A 2D form of Bi2Sb2SeSTe4 was studied in DFT (PBEsol) (remark: doubtful: the cell and its end members may not have kept one structure), where its mixing enthalpy ΔH_mix with respect to BiSbSeTe2 and BiSbSTe2 in the same 2D structure equals -0.096 meV/atom.
A 2D form of Bi3Sb3Se2STe6 was studied in DFT (PBE) (remark: doubtful: it includes the strain energy of another functional's geometry), where its mixing enthalpy ΔH_mix with respect to BiSbSeTe2 and BiSbSTe2 in the same 2D structure equals -0.130 meV/atom.